Simulation summary

## K2GeF6 (space group P-3m1), +2.4% biaxial strain in the (0001) plane
GW (G0W0@PBE) results
theoretical smallest direct gap: 10.34 eV

## In2TeSe (space group P63mc)
PET-MAD-S 1.6+D3(BJ) (machine-learned potential) results
shear modulus (Hill average): 13.91 GPa
Young's modulus (Hill average): 35.49 GPa
elastic constant C11: 60.98 GPa
elastic constant C12: 20.01 GPa
elastic constant C13: 11.77 GPa
elastic constant C33: 37.77 GPa

## SnGe (space group Pmma)
PBEsol results
density of states within about 0.4 eV of the Fermi level: 0.127 states/eV per atom
shear modulus (Hill average): 27.84 GPa
Young's modulus (Hill average): 70.93 GPa
Poisson's ratio (Hill average): 0.274
Vickers hardness (empirical estimate): 4.204 GPa
longitudinal speed of sound in a polycrystal: 4.006 km/s

## orthorhombic MnPt7 (space group No. 65)
WC results
density of states within about 0.2 eV of the Fermi level: 1.211 states/eV per atom
spin polarisation near the Fermi level: 22.18 %
largest spin moment on one atom: 3.628 μB

## Pu4YCo3 (space group I4/mcm)
PBEsol results
remark: doubtful
density of states within about 0.4 eV of the Fermi level: 2.729 states/eV per atom
spin polarisation near the Fermi level: 69.62 %
largest spin moment on one atom: 4.469 μB

## orthorhombic GaAl2PAs2 (space group No. 44), -1% equibiaxial strain in (100)
PBEsol results
lowest optical phonon at the zone centre (negative if imaginary): 89.12 cm⁻¹
mean electronic relative permittivity: 10.03
long-wavelength refractive index (mean over directions): 3.167

## Sc2Ir3PdSi4 (space group P-4m2), on the lattice of La2Ir3PdSi4
r2SCAN results
theoretical band gap: 0.00 eV

## Re3VS4Te4 (space group R3m), on the lattice of Re3SnS4Te4
r2SCAN results
mean distance to the nearest neighbour: 2.467 Å
mean distance from the V site to its 6 nearest neighbours: 2.507 Å

## monoclinic C6H6BrN (space group No. 11)
PET-OMAD-S+D3(BJ) (machine-learned potential) results
lowest optical phonon at the zone centre (negative if imaginary): 17.41 cm⁻¹

## tetragonal NaCu2VTe4 (space group No. 111)
SCAN results
hole mass (harmonic mean over directions): 0.460 m_e

## β-Li3N (space group P63/mmc), +3% shear strain between [11-20] and [1-100]
BLYP results
mean electron mass: 0.39 electron masses

## tetragonal Mn3Pt5 (space group No. 123)
r2SCAN+rVV10 results
remark: not the ground state
volume: 14.8 Å³ per atom